Simulation summary

vdW-DF2 predicts that the (10-10) surface of Y3CuGa2Al3 (P-62m) (6.0 Å film) has a work function of 3.66 eV.

PBEsol gives a (100) film of BaRuIrAs2 (about 8 Å thick, with Rh for the outermost Ru) a work function of 4.02 eV.

r2SCAN+rVV10 gives the (100) surface of intermetallic TaRhNiZn (I-4m2) (5.8 Å thick) a work function of 4.62 eV.

LDA gives the (010) surface of magnesium cobalt arsenide (MgCoAs) (Pnma) (7.9 Å thick) a work function of 4.47 eV.

HSE06 gives the (010) surface of Mo3GeSi5 (Imm2) (9.6 Å thick) a work function of 4.71 eV.

LDA gives the (10-10) surface of intermetallic CoGa2Al6 (P-62m) (5.9 Å thick) a work function of 4.56 eV.

HSE06 predicts that the (100) surface of BaFeCoP2 (I-4m2) (3.7 Å film) (remark: doubtful) has a work function of 3.91 eV.

PBEsol predicts that the (11-20) surface of intermetallic Sc4PtNi2Au (R-3m) (9.1 Å thick) has a work function of 3.50 eV.

rMS-RPBEl gives the (110) surface of intermetallic Zr4RuRh (P4/mmm) (9.3 Å thick) a work function of 3.70 eV.

HSEsol predicts that a (100) thin film of tantalum nitride (Ta4N5) (~14 Å thick, outermost N replaced by C) (remark: doubtful) has a work function of 3.73 eV.

LDA predicts that the (001) surface of nickel gold silicide (Ni4Au2Si7) (C2/m) (7.5 Å thick) has a work function of 5.02 eV.

HSE06 gives the (11-20) surface of LaAuAs (P3m1) (11.0 Å film) a work function of 4.15 eV.

optB88-vdW predicts that the (001) surface of B19 MoRh (9.6 Å thick) has a work function of 5.22 eV.

r2SCAN predicts that the (11-20) surface of intermetallic SrPtZn (P-6m2) (6.5 Å thick) has a work function of 3.28 eV.

optB88-vdW predicts that the (100) surface of intermetallic VIr8 (I4/mmm) (8.1 Å thick) has a work function of 5.16 eV.

TASK predicts that the (110) surface of intermetallic SrMg3Cu (P21/m) (8.1 Å thick) has a work function of 2.72 eV.

PBEsol predicts that the (001) surface of hafnium vanadium carbide (Hf2V2C3) (C2/m) (5.0 Å thick) has a work function of 3.99 eV.

HSE06 gives the (110) surface of Sc2ZnGa (Fm-3m) (11.7 Å film) a work function of 4.04 eV.

HISS predicts that the (100) surface of barium tantalum arsenide (Ba2TaAs3) (Cmcm) (19.2 Å thick) has a work function of 2.01 eV.

rMS-RPBEl gives an atomically thin sheet of scandium hafnium telluride (ScHfTe4) (P2/m) (2-layer) a work function of 5.36 eV.

r2SCAN gives the (110) surface of intermetallic CaNi2In2 (C2/m) (11.1 Å thick) a work function of 4.14 eV.

optB88-vdW predicts that the (110) surface of vanadium phosphide (V3P) (I-4) (13.1 Å thick) has a work function of 4.18 eV.

HSE06 predicts that the (10-10) surface of zirconium nickel germanide (ZrNiGe) (P63mc) (10.6 Å thick) has a work function of 4.75 eV.

r2SCAN predicts that the (10-11) surface of titanium cobalt silicide (TiCo6Si6) (P6/mmm) (10.9 Å thick) (remark: doubtful) has a work function of 4.95 eV.

PBEsol predicts that the (11-20) surface of rubidium chromium fluoride (RbCrF6) (R-3) (7.5 Å thick) has a work function of 7.28 eV.

r2SCAN+SOC gives the (110) surface of Hf2Ti3CN4 (I4mm) (8.7 Å thick) a work function of 2.56 eV.

r2SCAN+SOC predicts that the (10-10) surface of intermetallic Y3PdAl5 (P-62m) (18.1 Å thick) has a work function of 3.39 eV.

HSE06 predicts that the (110) surface of intermetallic Hf4PdCu (P4/mmm) (9.0 Å thick) has a work function of 3.74 eV.

WC predicts that a (10-10) film of Hf3RhCo2Al3 (about 12 Å thick (on the ordered crystal's own axes), with Nb for the outermost Hf) has a work function of 4.33 eV.

vdW-DF2 gives the (10-10) surface of intermetallic Zr3RhNi2Ga3 (P-62m) (17.9 Å thick) a work function of 4.25 eV.

HISS predicts that the (001) surface of yttrium tungsten nitride (YWN2) (Pnma) (15.6 Å thick) has a work function of 4.22 eV.

HSE06+D3(BJ) predicts that an atomically thin sheet of zirconium tantalum sulfide (Zr3TaS8) (R-3m) (layer count 1) has a work function of 5.23 eV.